Calculated properties

With rVV10, we obtain for AlB3Sb4 [C2/m] a density of 5.278 g/cm^3, an average nearest-neighbor distance of 2.106 angstrom, a unit-cell parameter a of 12.90 angstrom, a b of 7.849 angstrom, a lattice constant c of 6.793 angstrom and a cell angle beta (conventional cell) of 90.49 degrees.